DFT results

Crystal & Space group & Case & Method & Calculated excess of a free layer's least direct gap over its band gap [eV] & Depth of a free layer's highest filled level below the vacuum's [eV] & Step in the vacuum level across a free layer [eV] & Calculated excess of a free layer's band gap over the crystal's [eV] & Net moment of a free layer [μB per nm²] \\
\hline
magnesium borohydride & P-3m1 & - & vdW-DF-cx & 0.07 & 8.62 & 0.00 & 0.76 & 0 \\
TaOCl2 & C2/m & - & vdW-DF3-opt2 & 0.11 & 5.86 & 0.00 & 0.07 & 0 \\
WTeS & R3m & - & r2SCAN+D4 & 0.35 & 5.14 & 1.48 & 0.53 & 0 \\
platinum ditelluride & Pbca & - & r2SCAN+rVV10 & 0.03 & 5.40 & 0.00 & 1.01 & 0 \\
TlCdO2Cl & R-3m & - & r2SCAN+rVV10 & 0.00 & 8.33 & 0.00 & 0.13 & 0 \\
zinc phosphorus trisulfide & C2/m & - & r2SCAN+rVV10 & 0.23 & 6.34 & 0.00 & 0.21 & 0 \\
bismuth tellurochloride & P6_3mc & orbitals: Bi Cl Te & r2SCAN+D4 & 0.09 & 6.64 & 0.98 & 0.57 & 0 \\
CuGeI3 & P3m1 & - & r2SCAN+D4 & 0.00 & 4.66 & 1.08 & -0.24 & 0 \\
rubidium oxide & R-3m & - & vdW-DF3-opt2 & 0.31 & 1.91 & 0.00 & -0.47 & 0 \\
matlockite-type calcium hydride bromide & - & - & r2SCAN+rVV10 & 0.00 & 7.11 & 0.00 & 0.23 & 0 \\
PbFCl-type bismuth oxybromide & - & - & r2SCAN+rVV10 & 0.56 & 7.56 & 0.00 & 0.34 & 0 \\
CrV2I6 & C2/m & - & r2SCAN+U+rVV10 & 0.05 & 5.26 & 0.00 & 0.36 & 22.8 \\